bare RuAl(110) surface, ordered monolayer of the phosphonic acid C4H11O3P (R-PO(OH)2 → RPO3* + H2, R = butyl), coverage 3.19 molecules nm⁻², 2 per surface cell by rev-vdW-DF2 (remark: not checked against measurements; r2SCAN+rVV10's magnetism here may be an artefact; the molecules pull a cation off the surface, and may etch it) -> ΔE$_{rxn}$ per molecule (vs uncoated surface + gas, negative if favourable) -2.77 eV, grafting energy per unit area from the vapour onto the ungrafted surface (negative = favourable) -8.8 eV/nm²
monoclinic HfO$_{2}$ (P2$_{1}$/c), interstitial N next to a Nb-for-Hf substitution, charge -1, spin 1/2, about C1 symmetry, nucleus: Hf with 7 O at 2.05 to 2.24 Å, 4.09 Å from the atom with the most spin by PBEsol on HSE06 geometries (remark: hardly checked against measurements for such a metal; this charge is never the stable one; the isotropic part lacks core polarization) -> isotropic hyperfine coupling constant of ¹⁷⁷Hf 7.38 MHz, ¹⁷⁷Hf anisotropic hyperfine parameter b (A∥ = a + 2b) 0.70 MHz
rutile GeO2 (P42/mnm), Ga on Ge's site, charge 0, spin 1/2, about Cs symmetry, nucleus: O with 3 Ge at 1.87 to 1.93 Å, 2.6 Å from the atom with the most spin, mean of 2 alike by DD-PBE0 on HSE06 geometries -> ¹⁷O Fermi contact term -2.34 MHz, anisotropic part b of the ¹⁷O hyperfine interaction (A∥ = a$_{iso}$ + 2b) -5.01 MHz, ¹⁷O quadrupole coupling constant 7.50 MHz, Voronoi atomic spin population ρ 0.024 electrons
amorphous In-Ga-Zn oxide (In:Ga:Zn = 3:1:1), O atom (bonded to 3 In and 1 Ga; to 2 In and 1 Ga without the defect; 3.12 Å from the defect) at an O vacancy with one H 2.9 Å away (charge -1; as H on metal; the missing O was bonded to 2 In, 1 Ga and 1 Zn; the metals nearest to the vacant site are Ga at 1.4 Å, In at 2.0 Å, In at 2.2 Å, Zn at 2.4 Å and Ga at 3.2 Å) by r²SCAN (remark: not checked against measurements; a learned potential made the glass; the structure isn't a minimum in HSE06; it may ionize in a larger cell; metals trap two of the electrons, and in HSE06 such forms are almost never as stable as charge +1; without the cell's charged background, about 0.2 eV higher per unit of positive charge; with the core hole its sign may differ) -> O 1s BE shift (initial state only) vs. mean O BE of the defect-free film 0.27 eV, initial-state contribution to the O 1s binding energy shift, referenced to the same atom with no defect present -0.26 eV
Mo2C (Pbcn), Cl trapped at a vacancy of C by r²SCAN (remark: not checked against measurements; the lowest interstitial has a host atom off its site, which may take a high barrier to reach; in the undisturbed crystal it would dissolve less, bind to vacancies more strongly and perhaps move faster) -> log₁₀(N$_{vac}$/N$_{host}$) for a trapped Cl fraction of 0.5 at T = 100 °C -19.9, log₁₀(N$_{vac}$/N$_{host}$) for a trapped Cl fraction of 0.5 at T = 400 °C -11.1, log₁₀(N$_{vac}$/N$_{host}$) for a trapped Cl fraction of 0.5 at T = 800 °C -7.0
protonolysis reaction TiCl$_{4}$(g) + HBr(g) → TiBrCl$_{3}$(g) + HCl(g) by transition-state theory with Eckart tunneling on PBE0-D3(BJ)//ωB97X-D3(BJ) (remark: the same calculation in ωB97M-V missed its lab check on rates) -> log10(k$_{∞}$/cm³ molecule⁻¹ s⁻¹) at 100 °C -18.8, log10(k$_{∞}$/cm³ molecule⁻¹ s⁻¹) at 200 °C -17.4, log10(k$_{∞}$/cm³ molecule⁻¹ s⁻¹) at 300 °C -16.4, log10(k$_{∞}$/cm³ molecule⁻¹ s⁻¹) at 400 °C -15.8
bare AlN(10-10) surface, surface Al atom (bonded to 3 N, and to C of the adsorbate; level with the adsorbate-free surface's top heavy atom) beside intact adsorbed hexafluorobutadiene, coverage = 1.08/nm2 by r2SCAN ΔSCF on r2SCAN+rVV10 geometries (remark: its lab check passed, but had no case like this; its calibration, in a metal, may not carry over; at best metastable, as a reacted form is lower) -> Al 2p3/2 core-level binding energy (CLBE, from the surface's pre-adsorption vacuum level, aligned to one measured peak) 78.28 eV
lone O atom on free-standing graphene with a 90°-rotated C-C bond (Stone-Wales defect) by r2SCAN+rVV10 (remark: r2SCAN+rVV10 missed the one such barrier measured; bonds of the sheet break open; only between two bound sites, not for getting free) -> activation energy for crossing the sheet from the site where it lands 2.25 eV